Formula	Theory	Remark	Mass density of the insulator [g/cc]	Optical permittivity of the dielectric
amorphous Al0.6Si0.4O1.24N0.31 on GaN	DFT-r2SCAN	a learned potential made the glass	2.579	2.628
a-Zn0.8Si0.2O1.2/GaN insulator-semiconductor interface	DFT-r2SCAN	a learned potential made the glass	4.522	3.340
a-Zr0.8Si0.2O2/ML WS2 insulator-semiconductor interface	DFT-r2SCAN	a learned potential made the glass; this method failed its lab check	4.483	3.846
a-Ta0.6Dy0.4O2.1/4H-SiC insulator-semiconductor interface	DFT-r2SCAN	a learned potential made the glass	7.640	3.788
a-Si0.6B0.4O1.8/ML WS2 insulator-semiconductor interface	DFT-r2SCAN	a learned potential made the glass; this method failed its lab check	1.946	2.038
amorphous Hf0.9Al0.1O1.95 on InAlAs2	DFT-r2SCAN	a learned potential made the glass; this method failed its lab check	8.418	3.997
a-Y0.6Zr0.4O1.7/InGaP2 insulator-semiconductor interface	DFT-r2SCAN	a learned potential made the glass; this method failed its lab check	5.171	4.077
a-Ta0.7Mg0.3O2.05/ML WSe2 insulator-semiconductor interface	DFT-r2SCAN	a learned potential made the glass; this method failed its lab check	6.276	3.546
a-Ga0.8Ge0.2O1.6/Si insulator-semiconductor interface	DFT-r2SCAN	a learned potential made the glass; this method failed its lab check	4.736	3.230
a-Ga0.9In0.1O1.5/Si insulator-semiconductor interface	DFT-r2SCAN	a learned potential made the glass; this method failed its lab check	5.225	3.548
a-Ta0.7Lu0.3O2.2/GaN insulator-semiconductor interface	DFT-r2SCAN	a learned potential made the glass	7.775	3.894
a-SiO0.8N0.8/InAs insulator-semiconductor interface	DFT-r2SCAN	a learned potential made the glass; this method failed its lab check	2.489	2.884
a-SiSnO4/Ge insulator-semiconductor interface	DFT-r2SCAN	a learned potential made the glass; this method failed its lab check	3.737	2.690
a-Ga2O3/3C-SiC insulator-semiconductor interface	DFT-r2SCAN	a learned potential made the glass; this method failed its lab check	4.987	3.396
a-Hf0.9Al0.1O1.19N0.51/Ga2AsP insulator-semiconductor interface	DFT-r2SCAN	a learned potential made the glass; this method failed its lab check	9.011	4.977
a-TbYO3/GaN insulator-semiconductor interface	DFT-r2SCAN	a learned potential made the glass	6.456	3.854
a-Al0.6Ga0.4O1.5/SiGe3 insulator-semiconductor interface	DFT-r2SCAN	a learned potential made the glass; this method failed its lab check	3.702	2.876
a-B0.8Y0.2O1.5/4H-SiC insulator-semiconductor interface	DFT-r2SCAN	a learned potential made the glass	2.598	2.465
a-BO0.33N0.78/GaN insulator-semiconductor interface	DFT-r2SCAN	a learned potential made the glass	1.763	2.884
a-Y0.7Al0.3O1.5/GaN insulator-semiconductor interface	DFT-r2SCAN	a learned potential made the glass	4.474	3.484
amorphous Mg0.6Sc0.4O1.2 on 4H-SiC	DFT-r2SCAN	a learned potential made the glass	3.260	3.437
a-Hf0.9Er0.1O1.95/GaN insulator-semiconductor interface	DFT-r2SCAN	a learned potential made the glass	9.007	4.079
amorphous Ga0.8Sn0.2O1.6 on GaN	DFT-r2SCAN	a learned potential made the glass	5.335	3.603
a-Be0.7B0.3O0.84N0.21/GaN insulator-semiconductor interface	DFT-r2SCAN	a learned potential made the glass	2.177	2.717
a-Hf0.9Al0.1O1.95/GaN insulator-semiconductor interface	DFT-r2SCAN	a learned potential made the glass	8.418	3.997
a-Er2Ti2O7/GaN insulator-semiconductor interface	DFT-r2SCAN	a learned potential made the glass	6.251	4.247
a-Si0.8Tm0.2O1.9/4H-SiC insulator-semiconductor interface	DFT-r2SCAN	a learned potential made the glass	3.368	2.357
amorphous Zr0.8Ga0.2O1.9 on monolayer MoS2	DFT-r2SCAN	a learned potential made the glass; this method failed its lab check	5.136	4.244
amorphous Hf0.5Sc0.5O1.5N0.17 on 4H-SiC	DFT-r2SCAN	a learned potential made the glass	6.571	4.363
a-Al0.6Zr0.4O1.7/Ge insulator-semiconductor interface	DFT-r2SCAN	a learned potential made the glass; this method failed its lab check	4.009	3.429
a-Mg0.6Ga0.4O1.2/ML WSe2 insulator-semiconductor interface	DFT-r2SCAN	a learned potential made the glass; this method failed its lab check	3.887	3.088
a-Si3N4/ML WS2 insulator-semiconductor interface	DFT-r2SCAN	a learned potential made the glass; this method failed its lab check	2.773	3.871